When the (100) surface of NbP (Fm-3m) is calculated with r2SCAN+rVV10, the E_vac − EF is 4.5 eV.

When Na-doped SnSe (10^18.35 cm⁻³) grown at 300 °C with an anion share of 0.98 is calculated with HSE (33% exact exchange) defect energies in mass action, the log10 of the p-type carrier density in 1/cm³ is 18.37, the log10 of the compensating charge concentration in cm⁻³ is 12.14 and the supersaturation of the dopant is -0.0917 eV.

When Cu4TiS4(100) surface (P-43m) is calculated with r2SCAN+rVV10, the ionisation energy I at the semilocal level is 5.17 eV and the electron affinity at the semilocal level is 3.56 eV.

When full-Heusler Rh2FeSn (Fm-3m) is calculated with DFT-r2SCAN, the calculated band gap is 0.0 eV.